Calculated properties

With PBEsol on r2SCAN geometries, we obtain for an O vacancy (4.4 Å into the orthorhombic Hf0.5Zr0.5O2 from the electrode's outer plane that the polarization points towards; nearest its centre are Hf at 1.6 Å, Zr at 1.9 Å and Hf at 2.0 Å) in a stack of orthorhombic Hf0.5Zr0.5O2 thin film between (111)-oriented TiN electrodes (remark: atoms' shifts narrowly missed their lab check; one small model of the interface; the stack's own moments are left out) an initial-state O 1s binding-energy shift caused by the defect (one atom 2.8 Å from the defect's centre) of 0.26 eV, an initial-state O 1s binding-energy shift caused by the defect (one atom 2.9 Å from the defect's centre) of 0.05 eV, an initial-state O 1s binding-energy shift caused by the defect (one atom 3.0 Å from the defect's centre) of 0.14 eV, an initial-state O 1s binding-energy shift caused by the defect (one atom 3.1 Å from the defect's centre) of 0.19 eV, an initial-state O 1s binding-energy shift caused by the defect (one atom 3.2 Å from the defect's centre, the 3rd highest in value of 3 sorts there) of -0.38 eV and an initial-state O 1s binding-energy shift caused by the defect (one atom 3.2 Å from the defect's centre, the 2nd highest in value of 3 sorts there) of -0.17 eV. With PBEsol on r2SCAN geometries, we obtain for Al on Hf's site (3.3 Å into the monoclinic HfO2(010) from the electrode's outer plane; nearest its centre are Al at 0.0 Å, O at 1.8 Å and O at 1.8 Å) in a stack of Mo(110)–monoclinic HfO2(010)–Mo(110) junction with O added at an areal density of 5.6 nm⁻² (remark: atoms' shifts narrowly missed their lab check; one small model of the interface; atoms move off their sites) an initial-state O 1s binding-energy shift caused by the defect (one atom 1.8 Å from the defect's centre, the lower in value of 2 sorts there) of -0.20 eV, an initial-state O 1s binding-energy shift caused by the defect (one atom 1.8 Å from the defect's centre, the higher in value of 2 sorts there) of 0.05 eV, an initial-state O 1s binding-energy shift caused by the defect (one atom 1.9 Å from the defect's centre, the lower in value of 2 sorts there) of -0.15 eV, an initial-state O 1s binding-energy shift caused by the defect (one atom 1.9 Å from the defect's centre, the higher in value of 2 sorts there) of 0.01 eV, an initial-state O 1s binding-energy shift caused by the defect (one atom 2.1 Å from the defect's centre) of -0.30 eV and an initial-state O 1s binding-energy shift caused by the defect (one atom 2.8 Å from the defect's centre) of -0.23 eV.